{"compound": "ZrNbN₂", "space_group": "No. 123", "system": "+2.25% shear, axes [110] and [001]", "method": "DFT (PBEsol)", "remark": "without LO-TO splitting", "highest-frequency Γ mode without LO–TO splitting [1/cm]": 533}
{"compound": "Nb₄CN", "space_group": "No. 65", "method": "hybrid DFT (HSE06)", "remark": "without LO-TO splitting", "highest-frequency Γ mode without LO–TO splitting [1/cm]": 699}
{"compound": "CrMoIr₈", "space_group": "No. 83", "method": "DFT (PBEsol)", "total magnetic moment per atom [Bohr magnetons per atom]": 0.07}
{"compound": "Nb₄MoC₂N₃", "space_group": "No. 187", "method": "DFT (PBEsol)", "atomic volume [Å3/atom]": 10.7}
{"compound": "CrMoNi₈", "space_group": "No. 83", "method": "WC", "density of states within about 0.4 eV of the Fermi energy [states/eV per atom]": 1.224}
{"compound": "Sr3Ag2Cd2P4", "space_group": "P-3m1", "method": "PET-OMat-S (machine-learned potential)", "lowest optical phonon frequency at Γ (imaginary shown as negative) [1/cm]": 44.26}
{"compound": "Nb₂MnRu", "space_group": "No. 225", "method": "PBEsol+DMFT", "largest lasting magnetic moment of any d shell in the paramagnetic regime [Bohr magnetons]": 0.725, "maximum short-time (τ = 0) d-shell moment [Bohr magnetons]": 2.037, "quasiparticle mass enhancement": 1.444}
{"compound": "Ta₂W₃Mn", "space_group": "No. 166", "method": "DFT (r2SCAN)", "heat of formation [eV atom⁻¹]": 0.05}
{"compound": "Ta₂Nb₄C₃", "space_group": "No. 164", "method": "DFT (r2SCAN)", "density of states within about 0.2 eV of the Fermi energy [states/eV per atom]": 0.249}
{"compound": "Ta₃Mo", "space_group": "No. 225", "method": "DFT (PBEsol)", "electron-phonon resistivity at 300 K [μΩ cm]": 9.6}
{"compound": "GdCuO₂", "space_group": "No. 194", "system": "-3% (0001) biaxial strain", "method": "TASK", "largest on-site spin moment [Bohr magnetons]": 6.734}
{"compound": "Hf2CCd", "space_group": "R3m", "method": "hybrid DFT (HSE06)", "density of states within about 0.2 eV of the Fermi energy [states/eV per atom]": 0.400, "Fermi velocity averaged over the Fermi surface [10⁵ m/s]": 4.910}
{"compound": "Li₂MgCdBiSb", "space_group": "No. 25", "method": "hybrid DFT (HSE06)", "first-shell Bi bond distance (max.) [angstrom]": 2.955}
{"compound": "Fe₂CoPt₃", "space_group": "No. 10", "method": "PBEsol+SOC", "total magnetic moment per atom [Bohr magnetons per atom]": 1.49}
{"compound": "NiAu₃", "space_group": "No. 123", "method": "DFT (LDA)", "basal-plane ρλ [10⁻¹⁶ Ω m²]": 10.10, "product of resistivity and electron mean free path along the c direction [10⁻¹⁶ Ω m²]": 9.935}
{"compound": "Hg₂Mg₂Se₃Te", "space_group": "No. 115", "system": "under biaxial strain of +1.6% in the (100) plane, other dimensions fixed", "method": "DFT (LDA)", "remark": "doubtful: differences from other cells or methods may come from unequal k-meshes, smearings or other settings; without LO-TO splitting", "highest-frequency Γ mode without LO–TO splitting [1/cm]": 284}